tetragonal BaPr$_2$FeS$_5$ (space group I4/mcm, tetragonal) by r2SCAN -> E$_{form}$ -2.00 eV/atom